Computed values

| Compound | System | Theory | Remark | Result |
|---|---|---|---|---|
| non-crystalline Si4O5N2 | reaction Si-O + HCl → Si-Cl + H-O of one molecule with one Si-O bond, representative scissile bond of 1.61 Å, attacked Si center bearing 2 O and 2 N, departing O 2-fold coordinated by Si with a bond angle of 167° | PBE0-D3(BJ) on r2SCAN+rVV10 geometries | a learned potential made the glass; the highest of 2 saddles; a higher saddle may lie on the way | calculated transition-state band gap at Γ 6.07 eV |
| isolated Cu adatom on clean anatase TiO2(101) | - | DFT (PBEsol) | the same calculation in r2SCAN+rVV10 missed its lab check on metal adatoms | energy change on adsorbing an isolated atom on the surface (negative if bound) -2.548 eV |